- the reaction BH2* → BH* + H* on Ru(0001): RPBE//rev-vdW-DF2 activation barrier from the adsorbed reactant 0.12 eV
- loss of Cl from Al(CH3CH(CH2)CH3)2Cl* to form Al(CH3CH(CH2)CH3)2* + Cl* on the IrAl(110) facet with a mixed aluminum–iridium top layer: optB88-vdW//rev-vdW-DF2 (remark: the same calculation in rev-vdW-DF2 missed its lab check; an adsorbate has partly split; the saddle has no imaginary mode on a rigid slab; the saddle is mainly another motion than the bond's breaking) activation barrier from the adsorbed reactant 0.19 eV
- the reaction CH3CH2CH3* → CH3CH2CH2* + H* on Si-terminated NbSi2(10-12): r²SCAN+rVV10//rev-vdW-DF2 (remark: the same calculation in rev-vdW-DF2 missed its lab check) activation barrier from the adsorbed reactant 1.26 eV, energy of the transition state relative to the gas-phase reactant 0.96 eV
- *MoOBr → *MoO + *Br over Mo(321): r²SCAN+rVV10//rev-vdW-DF2 (remark: the same calculation in rev-vdW-DF2 missed its lab check) activation barrier from the adsorbed reactant 0.02 eV
- RhCl(CO)2 dissociation into RhCl(CO) and CO on the Si-terminated (011) surface of MnP-type RhSi (lattice axes b < a < c): r²SCAN+rVV10//rev-vdW-DF2 (remark: the same calculation in rev-vdW-DF2 missed its lab check; it probably has a faster way to split; DFT didn't follow the whole path) activation barrier from the adsorbed reactant 0.55 eV, energy of the transition state relative to the gas-phase reactant -3.28 eV
- the reaction CH3C* → CH3* + C* on Al-terminated Al3Ta(110): r²SCAN+rVV10//rev-vdW-DF2 (remark: the same calculation in rev-vdW-DF2 missed its lab check) activation barrier from the adsorbed reactant 2.05 eV
- SiBr3I(a) → SiBr3(a) + I(a) on the Si-terminated (111) face of TiSi2, Strukturbericht C54: r²SCAN+rVV10//rev-vdW-DF2 (remark: the same calculation in rev-vdW-DF2 missed its lab check) activation barrier from the adsorbed reactant 0.24 eV, energy of the transition state relative to the gas-phase reactant -0.27 eV
- *SiHCl → *SiCl + *H over Rh(111): optB88-vdW//rev-vdW-DF2 (remark: the same calculation in rev-vdW-DF2 missed its lab check; the saddle is mainly another motion than the bond's breaking) activation barrier from the adsorbed reactant 0.19 eV
- reaction Ta(N(CH3)2)(NH2)* → Ta(N(CH3)2)* + NH2* on N-terminated ε-TaN(10-11): rev-vdW-DF2 (remark: this method missed its lab check) activation barrier from the adsorbed reactant 0.83 eV
- SiCl2F* → SiCl2* + F* on Ru/Si-terminated RuSi(110) with the CsCl structure: rev-vdW-DF2 (remark: this method missed its lab check) activation barrier from the adsorbed reactant 1.10 eV
- *CF2C(O)CCO → *CFC(O)CCO + *F over Cu(111): RPBE//rev-vdW-DF2 activation barrier from the adsorbed reactant 0.69 eV
- reaction Ti(CH3)2Cp2* → Ti(CH2)(CH3)Cp2* + H* on Al-terminated Al3Ti(110): rev-vdW-DF2 (remark: this method missed its lab check; it probably has a faster way to split) activation barrier from the adsorbed reactant 1.14 eV, energy of the transition state relative to the gas-phase reactant 0.49 eV
- loss of one F atom from adsorbed AlF2I to the Al/Co-terminated CoAl(110) surface, leaving AlFI* and F*: RPBE//rev-vdW-DF2 (remark: a pose with a barely broken bond is lower) activation barrier from the adsorbed reactant 0.65 eV
- surface reaction CH3NH2* → CH2NH2* + H* on the Ni-terminated δ-Ni2Si(100) surface (axes b < a < c): rev-vdW-DF2 (remark: this method missed its lab check) activation barrier from the adsorbed reactant 1.03 eV, energy of the transition state relative to the gas-phase reactant -0.40 eV
- the reaction CHCHO* → C2H2* + O* on Ir(111): RPBE//rev-vdW-DF2 activation barrier from the adsorbed reactant 1.51 eV
- splitting of surface-bound CH3CH2CH2 into surface-bound CH3CH2CH and one hydrogen adatom on the nickel/silicon-terminated (010) face of NiSi (b the shortest axis, c the longest): RPBE//rev-vdW-DF2 activation barrier from the adsorbed reactant 1.38 eV